DFT results

SiMe2(NMe2)2 adsorbed on a free monolayer of MoS2 (undissociated, 0.72 molecules/nm²) was studied in r2SCAN+rVV10, where its min. nonbonded d(H···S), H in adsorbate, S in surface equals 2.77 Å and its largest change in Si-N bond length on adsorption equals 0.027 Å.